r2SCAN on HSE06 geometries gives the nitrogen–hydrogen complex (N_i–H_i) in wurtzite GaN in P6_3mc (charge +1, spin 1/2, about C1 symmetry, nucleus: Ga with 4 N at 1.91 to 1.92 Å, 1.91 Å from the atom with the most spin) (remark: the isotropic part lacks core polarization; in a test radical the isotropic part was over 25% off the all-electron value) a gallium-69 contact hyperfine constant of -69.1 MHz and an anisotropic part (A∥ − a_iso)/2 of the ⁶⁹Ga hyperfine interaction of -2.21 MHz.